Computed values

LaAl4 [I4/mmm] | r2SCAN meta-GGA | ωp: 5.05 eV | rms electron group velocity at EF: 6.39 ×10⁵ m/s | ρ·λ: 13.5 ×10⁻¹⁶ Ω m² | minimum plasma frequency: 4.87 eV | max. plasma freq.: 5.39 eV | ρλ product along the best axis: 11.0 ×10⁻¹⁶ Ω m²
Ca1 Mg30 O32 Zn1 [No. 123] | r2SCAN meta-GGA | E_form: -2.92 eV atom⁻¹